{"compound": "WHfO4", "space_group": "Pmn21", "system": "(100) surface, 6.1 Å film", "method": "DFT (PBE)", "average distance from each atom to its closest neighbor [Å]": 1.929, "z_max − z_min of the slab's atomic positions [Å]": 5.032, "shortest nearest-neighbor distance [Å]": 1.868}
{"compound": "wurtzite CuCl", "space_group": "P63mc", "system": "(10-10) surface, 16.6 Å film", "method": "DFT (PBE)", "average distance from each atom to its closest neighbor [Å]": 2.292, "z_max − z_min of the slab's atomic positions [Å]": 14.59, "shortest nearest-neighbor distance [Å]": 2.262}
{"compound": "Lu1 Rb1 Se2", "space_group": "#166", "system": "(112̄0)-oriented surface, 6.2 Å film", "method": "DFT (PBE)", "average distance from each atom to its closest neighbor [Å]": 2.909, "z_max − z_min of the slab's atomic positions [Å]": 5.110, "shortest nearest-neighbor distance [Å]": 2.661}
{"compound": "Co1 Cu1 Mo1 Ni1", "space_group": "#119", "system": "(100)-oriented surface, 5.4 Å film", "method": "DFT (PBE)", "average distance from each atom to its closest neighbor [Å]": 2.474, "z_max − z_min of the slab's atomic positions [Å]": 3.599, "shortest nearest-neighbor distance [Å]": 2.424}
{"compound": "InGaAl2Sb4", "space_group": "Cm", "system": "(010) surface, 6.6 Å film", "method": "DFT (r2SCAN)", "average distance from each atom to its closest neighbor [Å]": 2.680, "z_max − z_min of the slab's atomic positions [Å]": 5.119, "shortest nearest-neighbor distance [Å]": 2.632}
{"compound": "Zn2Sn2GeO8", "space_group": "C2/m", "system": "(100) surface, 10.4 Å film", "method": "DFT (PBEsol)", "average distance from each atom to its closest neighbor [Å]": 1.937, "z_max − z_min of the slab's atomic positions [Å]": 8.711, "shortest nearest-neighbor distance [Å]": 1.870}
{"compound": "Fe1 Mg1 O2", "space_group": "#166", "system": "(112̄0)-oriented surface, 7.4 Å film", "method": "DFT (PBEsol)", "average distance from each atom to its closest neighbor [Å]": 2.018, "z_max − z_min of the slab's atomic positions [Å]": 5.834, "shortest nearest-neighbor distance [Å]": 1.994}
{"compound": "A7 Sb", "system": "(101̄1)-oriented surface, 14.4 Å film", "method": "DFT (PBE)", "average distance from each atom to its closest neighbor [Å]": 2.963, "z_max − z_min of the slab's atomic positions [Å]": 12.69, "shortest nearest-neighbor distance [Å]": 2.959}